[HSE06 on r2SCAN geometries] glassy InGaZnO4, O atom (bonded to 1 In, 1 Ga and 1 Zn at 1.81 to 2.10 Å), sample 5, generated by quenching, no defect introduced (remark: such values missed their lab check; a learned potential made the glass): ¹⁷O NMR quadrupolar coupling parameter C_Q = 6.02 MHz
[r2SCAN+rVV10] Al(tBu)3 adsorbed on α-cristobalite SiO2(101) with 4.9 single silanols per nm², associative (non-dissociative) adsorption at 0.61 nm⁻²: surface deformation energy = 0.22 eV, deformation energy of the adsorbate = 0.26 eV, adsorbate-surface interaction energy E_int at the adsorbed geometry = -2.04 eV, nonlocal correlation contribution to the adsorption energy (dispersion) = -0.63 eV